## underdense amorphous InGaZnO₄ of density 5.53 g/cm³, Zn atom (with a share of the trapped electrons; neighbours O at 1.84, 2.06 and 2.11 Å; nearest metal In at 2.43 Å; 3.86 Å from the defect) at an O vacancy holding one H (charge -1; as H on metal; the missing O was bonded to 3 In and 1 Ga; nearest metals Ga at 1.9 Å, In at 2.6 Å, In at 2.7 Å, In at 3.1 Å and Ga at 3.2 Å)
r2SCAN results
remark: not checked against measurements; a learned potential made the glass; metals trap two of the electrons, and in HSE06 such forms are almost never as stable as charge +1; includes a lasting rearrangement of the glass; without the cell's charged background, about 0.2 eV higher per unit of positive charge; with the core hole its sign may differ
initial-state Zn 1s core-level shift (CLS) from the mean Zn binding energy in the defect-free film: 0.49 eV
initial-state ΔBE(Zn 1s) vs. the same atom without the defect: 0.09 eV